Calculated properties

r2SCAN+U run on monoclinic Y2CoPa4O14 in C2/m finished: bulk modulus B = 202 GPa
the learned potential PET-MAD, at its own relaxed structure and not DFT's run on rhombohedral Ba3Pb2Bi2O12 in R32 finished: MLIP-relaxed volume = 16.00 Å^3/atom, MLIP formation energy (MLIP-relaxed structures) = -1.655 eV atom⁻¹, ML-potential decomposition energy (negative if stable, all structures relaxed with the same potential) = 78 meV per atom